DFT results

* HfFePtAl in F-43m, Ga incorporated on the Al sublattice (GaAl), 1/8 substitution: DFT-PBEsol substitution energy E_sub 0.49 eV
* Sc3Ag4Ge2 in P31m, neutral missing Ag atom (VAg) (9-fold site), 27 atoms per supercell, pure elements as reference: DFT-PBEsol ΔE_f 0.34 eV
* Pt3Ni in Pmmm, Cu incorporated on the Ni sublattice (CuNi), 1/8 substitution: PET-OMat-S (machine-learned potential) substitution energy E_sub -0.11 eV
* MgAl2O4 in Cmcm, Zr incorporated on the Mg sublattice (ZrMg), 1/6 substitution: DFT-r2SCAN (remark: doubtful) total spin magnetic moment of the cell 0.000 Bohr magnetons, largest local magnetic moment (spin contribution) 0.042 Bohr magnetons
* Zr2TaRh in P4/mmm, Hf incorporated on the Ta sublattice (HfTa), 1/8 substitution: DFT-r2SCAN substitution energy E_sub -0.12 eV
* Y3InN2 in P6_3/mmc, Ti incorporated on the Y sublattice (TiY) (3-fold site), 1/18 substitution: DFT-r2SCAN mean density of states in a window of roughly ±0.4 eV centred on E_F 0.327 states/eV per atom
* Li2PtH6 in Fm-3m, Fe incorporated on the Pt sublattice (FePt), 1/8 substitution: DFT-PBEsol total spin magnetic moment of the cell 2 Bohr magnetons, largest local magnetic moment (spin contribution) 1.690 Bohr magnetons
* ZrNbTe4 in C2/m, neutral Zr vacancy, 36-atom cell, from the pure elements: rVV10 ΔE_f 3.20 eV
* HfGe3Si2N8 in R3m, neutral missing N atom (VN) (next to 2 Ge, 1 Hf and 1 Si), supercell size: 28 atoms: DFT-r2SCAN average outward relaxation of the first-neighbor shell around the defect -0.065 angstrom, largest atomic shift in the host crystal 0.301 angstrom
* CdI2-type HfTe2: HSE06+D3(BJ) mean density of states in a window of roughly ±0.4 eV centred on E_F 0.136 states/eV per atom
* Nb4O5 in P42/nmc, Cu substituting for Nb, 1 in 16: DFT-r2SCAN lattice parameter along the a axis 6.656 angstrom, unit cell dimension c 4.822 angstrom, average nearest-neighbor distance at the 5-coordinate dopant site 2.340 angstrom, per-atom volume change ΔV/V_0 0.076 %
* HfZrSnS2Te3Se in Cm: HISS mean density of states in a window of roughly ±0.4 eV centred on E_F 0.196 states/eV per atom